{"formula": "Ga3NAsSb", "sg": "Cm", "case": "(010) surface, 5.7 Å film", "xc": "DFT-PBEsol", "E_vac − E_CBM [eV]": 4.54}
{"formula": "ordered In0.125Ga0.25Al0.625N", "sg": "Pmm2, no. 25", "xc": "RS-DDH", "calculated largest eigenvalue gap in the neighborhood of the Fermi level [eV]": 3.402, "calculated electronic gap between occupied and empty levels [eV]": 3.402}
{"formula": "ZrCoNiZn", "sg": "F-43m, no. 216", "case": "(110) facet, 4.2 Å film", "xc": "DFT-r2SCAN", "electron work function [eV]": 3.73}
{"formula": "LaZnPS", "sg": "R-3m", "case": "(11-20) surface, 10.8 Å film", "xc": "DFT-r2SCAN", "surface energy per unit area [J m-2]": 0.53}
{"formula": "PdPt2Sb2", "sg": "R-3m", "case": "(11-20) surface, 8.0 Å film", "xc": "DFT-PBEsol", "surface energy per unit area [J m-2]": 1.31}
{"formula": "ordered YGa1.5Al1.5", "sg": "Pmmm, no. 47", "xc": "DFT-HSE06", "density of states N(E) averaged over approximately EF ± 0.4 eV [states/eV per atom]": 0.284}
{"formula": "CaLaSi2", "sg": "Cmcm, no. 63", "xc": "BLYP", "density of states N(E) averaged over approximately EF ± 0.2 eV [states/eV per atom]": 0.555}
{"formula": "MnRh2Ga", "sg": "Fm-3m", "case": "(110) surface, 10.6 Å film", "xc": "DFT-r2SCAN", "electron work function [eV]": 4.60}
{"formula": "Y3Cu4Si2", "sg": "C2/m, no. 12", "case": "(001) facet, 7.7 Å film", "xc": "DFT-r2SCAN", "⟨dNN⟩ [Å]": 2.491, "distance between the top and bottom atomic planes of the slab [Å]": 5.528, "shortest interatomic contact [Å]": 2.280}
{"formula": "ordered Zr0.2Ti0.8", "sg": "I4/m, no. 87", "case": "(110) facet, 13.9 Å film", "xc": "DFT-r2SCAN", "electron work function [eV]": 3.40}
{"formula": "MgPtAl5", "sg": "P4/mmm, no. 123", "xc": "DFT-r2SCAN", "lattice parameter a [Å]": 4.222, "lattice parameter c [Å]": 6.771}
{"formula": "Ti2NbSi2", "sg": "P4/mbm, no. 127", "case": "neutral antisite niobium on the titanium sublattice, 30-atom cell", "xc": "EV93", "density of states N(E) averaged over approximately EF ± 0.4 eV [states/eV per atom]": 0.474}
{"formula": "BaFeRhAs2", "sg": "I-4m2, no. 119", "case": "(100) facet, 4.0 Å film", "xc": "HSE12", "calculated band-gap energy [eV]": 0.00}
{"formula": "ordered Sn0.1875Si0.3125Ge0.5", "sg": "I-4, no. 82", "case": "silicon-site aluminum (site 3 of 3), 1 in 10", "xc": "r²SCAN+SOC", "calculated largest eigenvalue gap in the neighborhood of the Fermi level [eV]": 0.496, "calculated electronic gap between occupied and empty levels [eV]": 0.000}
{"formula": "RuCoCu", "sg": "P-3m1", "xc": "DFT-HSE06", "density of states N(E) averaged over approximately EF ± 0.2 eV [states/eV per atom]": 0.334, "degree of spin polarisation around EF [%]": -18.28, "largest local spin magnetic moment μ_spin [μ_B]": 2.119}
{"formula": "lithium niobite (LiNbO2)", "case": "lithium-site magnesium, 1 in 8", "xc": "DFT-r2SCAN", "lattice parameter a [Å]": 2.901, "lattice parameter c [Å]": 10.49, "mean dopant-site bond length (CN = 6) [Å]": 2.068, "change in average atomic volume [%]": 0.620}
{"formula": "TiS2", "sg": "I41/amd", "case": "Fe substituting for Ti, 1 in 8", "xc": "DFT-r2SCAN", "calculated electronic gap between occupied and empty levels [eV]": 0.000}
{"formula": "MgAuZn2", "sg": "I-4m2, no. 119", "xc": "DFT-PBEsol", "lowest zone-center optical phonon frequency (negative if imaginary) [cm^-1]": 100.1}
{"formula": "CeSi2", "sg": "I41/amd, no. 141", "case": "(110) facet, 10.0 Å film", "xc": "optB86b-vdW", "remark": "doubtful: it includes the strain energy of another functional's geometry", "surface energy per unit area [J m-2]": 1.23}
{"formula": "HfMoN", "sg": "P3m1, no. 156", "case": "neutral molybdenum vacancy, 27-atom cell, from the pure elements", "xc": "PET-OMAD-S (machine-learned potential)", "E_f [eV]": 1.93}
{"formula": "NbNiTe5", "sg": "Cmcm", "xc": "r²SCAN+D3(BJ)", "average volume per atom [Å³ per atom]": 26.3}
{"formula": "ScOF", "sg": "P41212, no. 92", "case": "oxygen-site phosphorus, 1 in 16", "xc": "DFT-PBEsol", "M_tot per cell [μ_B]": 1, "largest local spin magnetic moment μ_spin [μ_B]": 0.450}
{"formula": "MgSc3In2", "sg": "P-3m1", "case": "(10-10) surface, 4.3 Å film", "xc": "PET-OMAD-S (machine-learned potential)", "surface energy per unit area [J m-2]": 1.24}
{"formula": "ordered W0.75Mo0.25S1.25Te0.75", "sg": "Pm, no. 6", "case": "sulfur-site chlorine (site 4 of 5), 1 in 10", "xc": "DFT-PBEsol", "remark": "doubtful: it includes the strain energy of another functional's geometry", "ΔE_sub [eV]": 1.14}
{"formula": "Pd2Ag5", "sg": "C2/c, no. 15", "xc": "DFT-PBEsol", "average volume per atom [Å³ per atom]": 16.0}
{"formula": "Pt3Ni5", "sg": "R3m", "case": "(11-20) surface, 6.6 Å film", "xc": "DFT-r2SCAN", "density of states N(E) averaged over approximately EF ± 0.2 eV [states/eV per atom]": 0.879, "degree of spin polarisation around EF [%]": -56.61, "largest local spin magnetic moment μ_spin [μ_B]": 1.200}
{"formula": "WC-type NbN", "sg": "P-6m2, no. 187", "case": "niobium-site tin, 1 in 18", "xc": "DFT-r2SCAN", "density of states N(E) averaged over approximately EF ± 0.4 eV [states/eV per atom]": 0.238}
{"formula": "Sn3GeSi2", "sg": "Cm", "case": "In substituting for Sn (site 2 of 6), 1 in 18", "xc": "PET-MAD-S 1.6 (machine-learned potential)", "ΔE_sub [eV]": 0.06}
{"formula": "In3Al3S2Te4", "sg": "Cm, no. 8", "xc": "HSE06+D3", "lattice parameter a [Å]": 19.04, "b-axis length [Å]": 3.978, "lattice parameter c [Å]": 10.44, "ρ [g/cm³]": 4.391, "⟨dNN⟩ [Å]": 2.572, "interaxial angle β in the conventional cell [°]": 107.0}
{"formula": "Be2Re", "case": "thin (10-10)-oriented layer, about 11 Å thick, with Zn for the outermost Be", "xc": "DFT-PBEsol", "density of states N(E) averaged over approximately EF ± 0.2 eV [states/eV per atom]": 0.473}
{"formula": "MnGa4", "sg": "R-3m, no. 166", "case": "manganese-site arsenic, 1 in 6", "xc": "PBEsol+DMFT", "largest screened d-shell local moment in the paramagnetic phase [μ_B]": 0.505, "largest unscreened (instantaneous) d-shell local moment [μ_B]": 2.036}
{"formula": "SrCu", "sg": "C2/m", "xc": "DFT-r2SCAN", "density of states N(E) averaged over approximately EF ± 0.4 eV [states/eV per atom]": 0.572}